Computed values

According to GAM, AgIn3Sb2Te2 [P-4m2] (+3% biaxial strain in the (001) plane, other dimensions held) (remark: without LO-TO splitting) has a highest phonon wavenumber at q = 0 (without LO–TO splitting) of 149 1/cm.
At the optB88-vdW level, MgHfN₂ [#141] shows a calculated bandgap of 0.8 eV.